Computed values

## 4H-carborundum, complex formed by the carbon self-interstitial and silicon-site titanium, 4H, q = -1, Cs symmetry
PBEsol at r2SCAN's lattice results
length of the defect's C-C bond: 1.384 angstrom

## 2H-aluminium nitride, complex formed by nitrogen-site carbon and nitrogen-site carbon, defect charge +4, Cs point symmetry
RPBE at r2SCAN's lattice results
length of the defect's C-C bond: 1.277 angstrom